Relaxed structures from a DFT study of SiI3N(C(CH3)(NCH(CH3)2))(CH(CH3)2) adsorbed on Ni/Si-terminated NiSi(010) (axes b < a < c)

They can include metastable forms and reference structures, such as a clean host or a free molecule. Learned potentials proposed many of the starting structures, and made any amorphous part.

A slab (C8H17I3N2Ni60Si61), relaxed in rev-vdW-DF2 with the first 48 atoms held:
151
Lattice="15.2252 0 0 -4.7476 11.3801 0 0 0 27.5" pbc="T T F"
Ni 6.304 1.151 6
Ni 13.917 1.151 6
Ni 0.941 2.584 6
Ni 8.554 2.584 6
Si 3.21 2.788 6
Si 10.822 2.788 6
Si -1.292 3.429 6
Si 6.32 3.429 6
Ni 2.184 4.944 6
Ni 9.797 4.944 6
Ni 4.434 6.378 6
Ni 12.046 6.378 6
Si -0.91 6.582 6
Si 6.702 6.582 6
Si 2.2 7.222 6
Si 9.813 7.222 6
Ni -1.936 8.738 6
Ni 5.677 8.738 6
Ni 0.314 10.171 6
Ni 7.926 10.171 6
Si 2.582 10.375 6
Si 10.195 10.375 6
Si -1.92 11.015 6
Si 5.693 11.015 6
Si 4.785 0.365 7.682
Si 12.397 0.365 7.682
Si 0.283 1.005 7.682
Si 7.895 1.005 7.682
Ni 2.552 1.209 7.682
Ni 10.164 1.209 7.682
Ni 4.801 2.643 7.682
Ni 12.414 2.643 7.682
Si 0.665 4.158 7.682
Si 8.277 4.158 7.682
Si 3.775 4.798 7.682
Si 11.388 4.798 7.682
Ni -1.569 5.003 7.682
Ni 6.044 5.003 7.682
Ni 0.681 6.436 7.682
Ni 8.294 6.436 7.682
Si 4.157 7.952 7.682
Si 11.77 7.952 7.682
Si -0.345 8.592 7.682
Si 7.268 8.592 7.682
Ni 1.924 8.796 7.682
Ni 9.537 8.796 7.682
Ni -3.439 10.229 7.682
Ni 4.174 10.229 7.682
Si 3.084 2.899 9.203
Si 6.447 3.295 9.196
Si 6.565 6.71 9.191
Si 9.946 7.103 9.204
Si 10.066 10.488 9.216
Si -1.799 10.902 9.213
Ni 6.372 1.047 9.399
Ni 13.827 1.198 9.388
Ni 8.614 2.493 9.391
Ni 0.845 2.631 9.363
Si 10.882 2.692 9.425
Si -1.379 3.479 9.432
Ni 9.856 4.833 9.392
Ni 2.095 4.993 9.38
Ni 12.109 6.301 9.373
Ni 4.324 6.432 9.377
Si -0.845 6.499 9.432
Si 2.109 7.276 9.431
Ni -1.881 8.646 9.368
Ni 5.584 8.797 9.399
Ni 0.38 10.094 9.408
Ni 7.813 10.234 9.417
Si 2.669 10.286 9.456
Si 5.589 11.084 9.466
Ni 4.778 2.659 10.649
Ni 6.046 4.983 10.595
Ni 8.275 6.433 10.6
Ni 2.56 1.199 10.655
Ni 9.557 8.774 10.651
Ni -3.455 10.242 10.662
Si 4.691 0.41 10.93
Si 0.327 0.941 10.916
Si 8.17 4.172 10.946
Si 3.804 4.728 10.915
Si 11.7 7.984 10.928
Si 7.318 8.506 10.921
Si 12.422 0.322 11.246
Si 7.885 1.156 11.24
Ni 12.343 2.651 11.234
Si 0.745 4.123 11.193
Si 11.382 4.932 11.194
Si 4.246 7.94 11.217
Si -0.394 8.644 11.198
Ni 10.184 1.122 11.347
Ni -1.548 4.936 11.253
Ni 0.605 6.432 11.262
Ni 1.93 8.713 11.261
Ni 4.119 10.248 11.331
Si 10.38 3.137 12.511
Ni 9.427 5.266 12.524
Ni 4.755 6.041 12.522
Ni 8.208 9.838 12.546
Si 2.162 10.661 12.536
Ni 14.144 0.855 12.609
Ni 5.941 1.456 12.55
Ni 1.237 2.257 12.559
Si 3.554 2.59 12.637
Si -0.983 3.1 12.648
Si 6.013 3.812 12.586
Ni 2.412 4.637 12.633
Si 7.092 6.347 12.577
Si 2.498 6.869 12.647
Ni 5.944 8.397 12.647
Ni -2.287 8.997 12.562
Si 10.533 10.188 12.628
Ni -0.036 10.365 12.624
Si -2.166 11.347 12.63
Ni 11.727 6.605 12.662
Si -1.263 6.843 12.694
Si 9.608 7.601 12.659
Ni 8.167 2.852 12.783
Si 5.94 10.651 12.902
H 11.722 1.573 13.775
H 3.592 9.012 14.289
H 5.86 8.057 14.679
H 12.979 0.92 14.808
C 11.993 1.434 14.834
N 5.692 10.959 14.838
I 7.601 1.908 15.271
H 12.104 2.416 15.303
C 3.633 9.492 15.279
H 2.962 10.361 15.291
C 10.982 0.59 15.501
C 5.957 8.62 15.634
C 5.06 9.857 15.657
H 7.018 8.862 15.774
H 3.254 8.767 16.015
H 5.633 7.927 16.426
H 5.045 10.237 16.686
N 10.656 0.893 16.827
H 13.546 1.772 16.978
H 8.157 10.645 16.999
Si 9.092 1.538 17.31
H 12.353 2.972 17.563
C 12.802 1.99 17.757
C 11.745 0.889 17.873
C 7.639 10.885 17.941
H 6.894 10.103 18.144
I 9.443 3.703 18.497
H 13.339 2.051 18.715
H 8.389 10.864 18.745
H 11.198 1.057 18.817
I 3.309 11.335 18.946

A slab (C8H17I3N2Ni60Si61), relaxed in rev-vdW-DF2 with the first 48 atoms held:
151
Lattice="15.2252 0 0 -4.7476 11.3801 0 0 0 27.5" pbc="T T F"
Ni 6.304 1.151 6
Ni 13.917 1.151 6
Ni 0.941 2.584 6
Ni 8.554 2.584 6
Si 3.21 2.788 6
Si 10.822 2.788 6
Si -1.292 3.429 6
Si 6.32 3.429 6
Ni 2.184 4.944 6
Ni 9.797 4.944 6
Ni 4.434 6.378 6
Ni 12.046 6.378 6
Si -0.91 6.582 6
Si 6.702 6.582 6
Si 2.2 7.222 6
Si 9.813 7.222 6
Ni -1.936 8.738 6
Ni 5.677 8.738 6
Ni 0.314 10.171 6
Ni 7.926 10.171 6
Si 2.582 10.375 6
Si 10.195 10.375 6
Si -1.92 11.015 6
Si 5.693 11.015 6
Si 4.785 0.365 7.682
Si 12.397 0.365 7.682
Si 0.283 1.005 7.682
Si 7.895 1.005 7.682
Ni 2.552 1.209 7.682
Ni 10.164 1.209 7.682
Ni 4.801 2.643 7.682
Ni 12.414 2.643 7.682
Si 0.665 4.158 7.682
Si 8.277 4.158 7.682
Si 3.775 4.798 7.682
Si 11.388 4.798 7.682
Ni -1.569 5.003 7.682
Ni 6.044 5.003 7.682
Ni 0.681 6.436 7.682
Ni 8.294 6.436 7.682
Si 4.157 7.952 7.682
Si 11.77 7.952 7.682
Si -0.345 8.592 7.682
Si 7.268 8.592 7.682
Ni 1.924 8.796 7.682
Ni 9.537 8.796 7.682
Ni -3.439 10.229 7.682
Ni 4.174 10.229 7.682
Si 3.072 2.917 9.191
Si 6.453 3.31 9.204
Si 6.573 6.694 9.216
Si 9.934 7.109 9.213
Si 10.069 10.486 9.203
Si -1.793 10.882 9.196
Ni 6.363 1.04 9.392
Ni 13.827 1.2 9.38
Ni 8.617 2.507 9.373
Ni 0.832 2.639 9.377
Si 10.887 2.706 9.432
Si -1.383 3.482 9.431
Ni 9.852 4.853 9.369
Ni 2.091 5.004 9.399
Ni 12.112 6.301 9.408
Ni 4.32 6.441 9.418
Ni -1.868 8.633 9.399
Ni 5.586 8.785 9.388
Ni 0.374 10.08 9.391
Ni 7.83 10.217 9.363
Si 2.642 10.279 9.426
Si 5.606 11.066 9.432
Si -0.825 6.493 9.456
Si 2.096 7.29 9.467
Ni 2.554 1.189 10.596
Ni 4.782 2.64 10.599
Ni -3.462 10.245 10.648
Ni 6.064 4.981 10.652
Ni 8.277 6.449 10.662
Ni 9.544 8.786 10.655
Si 4.678 0.379 10.946
Si 0.311 0.934 10.915
Si 8.207 4.191 10.928
Si 3.825 4.713 10.922
Si 11.675 7.996 10.93
Si 7.311 8.528 10.916
Si 12.477 0.329 11.194
Si 7.889 1.139 11.193
Si 0.755 4.147 11.218
Si 11.339 4.851 11.198
Si 4.181 7.909 11.248
Si -0.355 8.743 11.24
Ni 4.102 10.237 11.234
Ni 10.185 1.142 11.254
Ni 12.338 2.639 11.262
Ni -1.563 4.92 11.26
Ni 0.626 6.455 11.33
Ni 1.943 8.708 11.348
Ni 5.934 1.473 12.524
Ni 1.262 2.247 12.522
Ni 4.714 6.045 12.546
Si -1.332 6.869 12.533
Ni -2.299 9.043 12.55
Si 2.141 10.724 12.51
Si 2.521 0.018 12.586
Ni 14.145 0.844 12.632
Si 3.6 2.552 12.577
Si -0.994 3.075 12.646
Ni 2.453 4.602 12.65
Ni 9.446 5.203 12.562
Si 7.04 6.395 12.628
Ni 11.695 6.572 12.624
Si 9.566 7.553 12.63
Ni 5.903 8.442 12.61
Ni 8.221 9.843 12.559
Si 10.539 10.177 12.637
Si 6.001 10.686 12.649
Ni 8.235 2.811 12.662
Si 10.47 3.05 12.694
Si 6.116 3.807 12.659
Ni -0.072 10.439 12.782
Si 2.444 6.856 12.902
H 3.459 9.175 13.787
H 0.066 5.236 14.287
H 2.314 4.249 14.664
N 2.192 7.158 14.838
H 4.726 8.49 14.786
C 3.745 9.012 14.839
C 0.116 5.714 15.276
H -0.542 6.593 15.292
I -0.63 9.517 15.281
H 3.872 9.984 15.325
C 2.736 8.165 15.504
C 2.428 4.81 15.618
C 1.549 6.058 15.651
H 3.494 5.035 15.751
H -0.272 4.994 16.013
H 2.101 4.119 16.411
H 1.542 6.434 16.682
N 2.411 8.461 16.833
H 4.624 6.786 17.004
H 5.312 9.283 16.985
Si 0.858 9.128 17.316
H 4.148 10.503 17.586
C 4.577 9.51 17.769
C 4.11 7.034 17.947
C 3.497 8.431 17.882
H 3.35 6.267 18.148
I 1.24 11.287 18.504
H 5.12 9.552 18.725
H 4.859 6.996 18.751
H 2.952 8.608 18.825
I -0.201 7.557 18.947

A slab (C8H17I3N2Ni60Si61), relaxed in rev-vdW-DF2 with the first 48 atoms held:
151
Lattice="15.2252 0 0 -4.7476 11.3801 0 0 0 27.5" pbc="T T F"
Ni 6.304 1.151 6
Ni 13.917 1.151 6
Ni 0.941 2.584 6
Ni 8.554 2.584 6
Si 3.21 2.788 6
Si 10.822 2.788 6
Si -1.292 3.429 6
Si 6.32 3.429 6
Ni 2.184 4.944 6
Ni 9.797 4.944 6
Ni 4.434 6.378 6
Ni 12.046 6.378 6
Si -0.91 6.582 6
Si 6.702 6.582 6
Si 2.2 7.222 6
Si 9.813 7.222 6
Ni -1.936 8.738 6
Ni 5.677 8.738 6
Ni 0.314 10.171 6
Ni 7.926 10.171 6
Si 2.582 10.375 6
Si 10.195 10.375 6
Si -1.92 11.015 6
Si 5.693 11.015 6
Si 4.785 0.365 7.682
Si 12.397 0.365 7.682
Si 0.283 1.005 7.682
Si 7.895 1.005 7.682
Ni 2.552 1.209 7.682
Ni 10.164 1.209 7.682
Ni 4.801 2.643 7.682
Ni 12.414 2.643 7.682
Si 0.665 4.158 7.682
Si 8.277 4.158 7.682
Si 3.775 4.798 7.682
Si 11.388 4.798 7.682
Ni -1.569 5.003 7.682
Ni 6.044 5.003 7.682
Ni 0.681 6.436 7.682
Ni 8.294 6.436 7.682
Si 4.157 7.952 7.682
Si 11.77 7.952 7.682
Si -0.345 8.592 7.682
Si 7.268 8.592 7.682
Ni 1.924 8.796 7.682
Ni 9.537 8.796 7.682
Ni -3.439 10.229 7.682
Ni 4.174 10.229 7.682
Si 10.7 2.9 9.205
Si -1.167 3.31 9.209
Si -1.034 6.696 9.21
Si 2.323 7.111 9.209
Si 2.447 10.483 9.215
Si 5.818 10.9 9.208
Ni 13.982 1.052 9.388
Ni 6.215 1.198 9.386
Ni 1.001 2.498 9.393
Ni 8.458 2.631 9.363
Si 3.269 2.7 9.437
Si 6.229 3.478 9.432
Ni 2.236 4.85 9.365
Ni 9.713 4.994 9.382
Ni 4.488 6.3 9.381
Ni 11.949 6.426 9.376
Si 6.76 6.5 9.429
Si 9.728 7.274 9.429
Ni 5.73 8.644 9.364
Ni -2.024 8.795 9.396
Ni 7.992 10.092 9.401
Ni 0.195 10.235 9.419
Si 10.28 10.286 9.457
Si -2.029 11.086 9.47
Ni 10.174 1.196 10.649
Ni 12.395 2.656 10.645
Ni -1.552 4.981 10.647
Ni 0.669 6.45 10.65
Ni 4.159 10.236 10.648
Ni 1.938 8.775 10.662
Si 12.307 0.406 10.922
Si 7.944 0.932 10.908
Si 0.595 4.198 10.927
Si 11.43 4.723 10.922
Si 4.085 7.982 10.927
Si -0.31 8.51 10.93
Si 4.795 0.338 11.233
Si 0.259 1.101 11.216
Si 8.358 4.132 11.182
Si 3.734 4.887 11.19
Ni 6.049 4.942 11.244
Si 11.857 7.934 11.206
Si 7.218 8.646 11.193
Ni 4.729 2.658 11.251
Ni 8.216 6.435 11.255
Ni 9.542 8.71 11.26
Ni -3.493 10.244 11.332
Ni 2.561 1.141 11.357
Ni 13.557 1.435 12.534
Ni 8.849 2.26 12.544
Ni 12.353 6.052 12.529
Ni 0.583 9.851 12.529
Ni 6.531 0.859 12.593
Si 11.177 2.592 12.629
Si 2.821 3.105 12.647
Si 6.636 3.11 12.624
Si -1.525 3.779 12.64
Ni 10.022 4.632 12.627
Ni 1.818 5.238 12.567
Si -0.54 6.375 12.629
Ni 4.12 6.577 12.636
Si 10.105 6.862 12.637
Ni 5.325 8.998 12.556
Si 2.916 10.177 12.603
Ni 7.572 10.364 12.619
Si 9.772 10.645 12.562
Si 5.446 11.349 12.628
Ni 0.604 2.808 12.653
Si 6.346 6.842 12.683
Si 2 7.575 12.656
Ni -1.689 8.428 12.655
Si -1.673 10.695 12.884
H 4.347 1.761 14.086
H 11.377 8.895 14.226
H 5.572 0.485 14.335
H 0.308 0.133 14.649
N -1.816 10.997 14.841
C 4.822 1.143 14.865
H -2.294 8.312 14.905
C -3.212 8.894 15.122
C 3.833 0.285 15.537
H 5.366 1.777 15.572
C -2.902 10.3 15.617
C -4.14 11.189 15.659
H 11.47 8.349 15.911
H 1.624 10.413 15.906
H 10.244 10.634 16.101
H -0.415 8.856 16.211
H 0.777 0.716 16.253
I 2.418 3.201 16.513
H -2.522 10.22 16.64
N 3.925 0.174 16.949
C 1.556 10.701 16.968
H 6.662 0.352 17.082
C -0.351 9.093 17.285
H 2.235 10.041 17.527
C 0.134 10.524 17.505
H 0.379 8.399 17.727
H -1.324 8.906 17.758
Si 3.41 1.477 17.967
H 0.144 10.724 18.591
I 5.298 2.454 19.232
I 1.789 0.579 19.604

A slab (C8H17I3N2Ni60Si61), relaxed in rev-vdW-DF2 with the first 48 atoms held:
151
Lattice="15.2252 0 0 -4.7476 11.3801 0 0 0 27.5" pbc="T T F"
Ni 6.304 1.151 6
Ni 13.917 1.151 6
Ni 0.941 2.584 6
Ni 8.554 2.584 6
Si 3.21 2.788 6
Si 10.822 2.788 6
Si -1.292 3.429 6
Si 6.32 3.429 6
Ni 2.184 4.944 6
Ni 9.797 4.944 6
Ni 4.434 6.378 6
Ni 12.046 6.378 6
Si -0.91 6.582 6
Si 6.702 6.582 6
Si 2.2 7.222 6
Si 9.813 7.222 6
Ni -1.936 8.738 6
Ni 5.677 8.738 6
Ni 0.314 10.171 6
Ni 7.926 10.171 6
Si 2.582 10.375 6
Si 10.195 10.375 6
Si -1.92 11.015 6
Si 5.693 11.015 6
Si 4.785 0.365 7.682
Si 12.397 0.365 7.682
Si 0.283 1.005 7.682
Si 7.895 1.005 7.682
Ni 2.552 1.209 7.682
Ni 10.164 1.209 7.682
Ni 4.801 2.643 7.682
Ni 12.414 2.643 7.682
Si 0.665 4.158 7.682
Si 8.277 4.158 7.682
Si 3.775 4.798 7.682
Si 11.388 4.798 7.682
Ni -1.569 5.003 7.682
Ni 6.044 5.003 7.682
Ni 0.681 6.436 7.682
Ni 8.294 6.436 7.682
Si 4.157 7.952 7.682
Si 11.77 7.952 7.682
Si -0.345 8.592 7.682
Si 7.268 8.592 7.682
Ni 1.924 8.796 7.682
Ni 9.537 8.796 7.682
Ni -3.439 10.229 7.682
Ni 4.174 10.229 7.682
Si 3.107 2.887 9.232
Si 6.426 3.324 9.224
Si 6.577 6.683 9.213
Si 9.942 7.114 9.206
Si 10.072 10.483 9.225
Si -1.807 10.924 9.231
Ni 6.349 1.068 9.37
Ni 13.837 1.199 9.384
Ni 8.603 2.51 9.375
Ni 0.858 2.628 9.368
Si 10.882 2.716 9.425
Si -1.373 3.479 9.433
Ni 9.852 4.852 9.361
Ni 2.112 4.988 9.388
Ni 12.105 6.306 9.389
Ni 4.343 6.422 9.381
Si -0.849 6.507 9.433
Si 2.124 7.274 9.438
Ni -1.88 8.66 9.375
Ni 5.596 8.778 9.383
Ni 0.363 10.103 9.386
Ni 7.816 10.216 9.421
Si 2.638 10.299 9.433
Si 5.608 11.054 9.408
Ni 8.287 6.434 10.628
Ni 2.568 1.202 10.708
Ni 4.791 2.66 10.713
Ni 6.061 4.982 10.698
Ni 9.537 8.769 10.659
Ni -3.454 10.252 10.681
Si 4.723 0.402 10.948
Si 0.322 0.955 10.944
Si 8.222 4.178 10.932
Si 3.815 4.739 10.947
Si 11.698 7.998 10.929
Si 7.274 8.478 10.978
Si 12.461 0.367 11.207
Si 7.858 1.075 11.185
Ni 10.167 1.157 11.185
Si 0.719 4.125 11.187
Si 11.346 4.861 11.185
Ni 0.621 6.435 11.249
Si 4.294 7.947 11.22
Si -0.362 8.655 11.19
Ni 4.107 10.25 11.245
Ni 12.346 2.656 11.255
Ni -1.563 4.938 11.252
Ni 1.952 8.734 11.263
Ni -2.249 8.981 12.547
Ni 8.205 9.872 12.515
Ni 14.12 0.888 12.64
Ni 5.999 1.387 12.572
Ni 1.198 2.298 12.573
Ni 8.268 2.764 12.637
Ni 2.377 4.678 12.625
Ni 9.451 5.214 12.559
Ni 4.722 6.082 12.57
Si 7.089 6.315 12.589
Ni 11.765 6.556 12.606
Si 2.487 6.91 12.645
Si 9.645 7.543 12.607
Si 10.517 10.228 12.619
Ni 0.034 10.349 12.629
Si 5.977 10.661 12.608
Si 3.52 2.63 12.654
Si -1.021 3.128 12.701
Si 10.483 3.052 12.672
Si 6.13 3.724 12.655
Si -1.24 6.836 12.667
Si 2.26 10.627 12.69
Si -2.101 11.321 12.652
Ni 5.952 8.394 12.814
I 10.273 0.668 14.974
H 8.029 8.642 15.148
I 4.861 8.118 15.183
H 10.448 8.273 15.519
H 10.022 9.992 15.647
H -0.13 1.999 15.982
H 8.692 6.475 15.965
H 13.169 0.443 16.129
C 9.894 9.009 16.12
C 8.426 8.605 16.181
H 0.423 0.428 16.607
H 12.735 2.852 16.554
Si 5.999 9.983 16.553
C 8.264 7.175 16.701
C -0.203 1.303 16.832
H 7.207 6.91 16.843
N 7.62 9.615 16.955
C 13.559 0.907 17.058
H 10.351 9.037 17.122
C 12.721 2.144 17.396
H 11.675 1.877 17.61
H 0.2 1.791 17.731
H 8.792 7.025 17.653
C 8.246 10.208 18.139
N 8.751 11.372 18.188
H 13.131 2.643 18.287
I 4.713 10.564 18.582
H 9.049 8.523 19.204
C 8.302 9.319 19.35
H 7.334 8.828 19.527
H 8.592 9.91 20.225
